crystal & space group & method & heat of formation [eV atom⁻¹] \\
\hline
KBaBiI6 & P312 & WC & -1.38 \\